[DFT (r2SCAN)] Si5GeSn4 (R3m), at 1 GPa (remark: without LO-TO splitting): highest zone-center phonon frequency = 464 cm⁻¹